DFT results

Y₂FeCo₃ in R3̄m
functional: N12
volume: 14.9 Å³/atom

TiAlPt₁₀P₂ in I4/mmm
functional: HSE06
theoretical band gap: 0.00 eV